Simulation summary

Within DFT-r2SCAN, Cu3SbS4 in P-43m (on the lattice of Cu3AsS4) is found to have a lowest zone-center optical phonon frequency (negative if imaginary) of 67.48 1/cm.
PdFeZr4 in P4/mmm was studied in TM, where its calculated E_g equals 0.00 eV.
Mg2HgZnTe4 in Pmm2 (+0.8% biaxial strain in the (100) plane) was studied in DFT-PBEsol (remark: doubtful), where its static dielectric constant κ equals 11.8.
Within Stillinger-Weber (force field), ordered Zn0.4Cd0.6S0.2Se0.8 in Imm2 (remark: without LO-TO splitting) is found to have a highest Γ-point phonon frequency of 365 1/cm.
omega-phase titanium (uniaxial strain ∥ [1-100]: +1.2%) was studied in SG4 (remark: without LO-TO splitting), where its highest Γ-point phonon frequency equals 224 1/cm.
cesium silver bismuth chloride double perovskite in Fm-3m (ε_biax = -0.8% in the (001) plane) was studied in DFT-PBEsol, where its lowest zone-center optical phonon frequency (negative if imaginary) equals -25.52 1/cm, its mean electronic dielectric constant ε_∞ equals 4.509, its direction-averaged n(0) equals 2.123 and its birefringence (n_e − n_o) equals -0.026.
Ga2Ta in P4/mmm was studied in vdW-DF3-opt2, where its volume equals 20.3 Å³ per atom.
Al4Ga2N3As3 in Pmm2 was studied in DFT-HSE06, where its formation energy per atom equals -0.58 eV/atom.
GaAuS2 in I-42d was studied in rSCAN, where its formation energy per atom equals -0.47 eV/atom.
Within SCAN+rVV10, manganese aluminum (MnAl) in Pm-3m (ε_biax = +2% in the (111) plane) is found to have a calculated E_g of 0.00 eV.
Within DFT-PBEsol, ordered ScMoSn0.75Ge0.25 in I4mm is found to have a DOS within ~0.4 eV of E_F of 0.764 states/eV per atom.
Within r2SCAN+SOC, Zn3Rh2La in P6/mmm is found to have a volume of 17.5 Å³ per atom.
Within PET-MAD-S 1.6+D3(BJ) (machine-learned potential), In6PAs5 in P3m1 is found to have a formation energy per atom of -0.36 eV/atom.
Ag4V3 in P6/mmm was studied in PET-MAD-S 1.6 (machine-learned potential) (remark: without LO-TO splitting), where its highest Γ-point phonon frequency equals 242 1/cm.
MgLa2SiO6 in I4/m was studied in DFT-HSE06, where its formation energy per atom equals -3.33 eV/atom.
RhPtNi2Ge2 in P4mm was studied in DFT-HSE06 (remark: doubtful: it includes the strain energy of another functional's geometry), where its formation energy per atom equals -0.53 eV/atom.
Within DFT-r2SCAN, 10H-silicon carbide in P3m1 (uniaxial strain ∥ [0001]: +1%) is found to have a ΔE vs. the undeformed cell of 1.803 meV atom⁻¹ and a σ (uniaxial, tension positive) of 5.561 GPa.
Within vdW-DF3-opt1, SrSn2Bi in P4/mmm is found to have a DOS within ~0.2 eV of E_F of 0.580 states/eV per atom.
2H-niobium disulfide was studied in rVV10, where its lowest zone-center optical phonon frequency (negative if imaginary) equals 32.38 1/cm.
Within rVV10, TiAs2S6 in R3 is found to have a single-crystal elastic constant C33 of 31.86 GPa, a single-crystal elastic constant C44 of 6.59 GPa, a highest zone-center phonon frequency of the computed cell of 371.3 1/cm and a Poisson's ratio (Voigt–Reuss–Hill average) of 0.247.
Rb2P5N in Fmmm was studied in DFT-r2SCAN (remark: doubtful), where its static dielectric constant κ equals 7.7.
Within PET-OMat-S (machine-learned potential), GaMgNiRu in F-43m is found to have a formation energy per atom of -0.24 eV/atom.
Within PBEsol+D3, ordered Mg0.5Zn0.5S in I-42d is found to have a volume of 20.5 Å³ per atom.
PdPt4 in R-3m was studied in DFT-PBEsol, where its DOS within ~0.2 eV of E_F equals 1.813 states/eV per atom, its VRH shear modulus G equals 68.44 GPa, its modulus of elasticity (Hill average) equals 189.4 GPa, its single-crystal elastic constant C11 equals 386.4 GPa, its single-crystal elastic constant C12 equals 224.6 GPa and its single-crystal elastic constant C13 equals 211.3 GPa.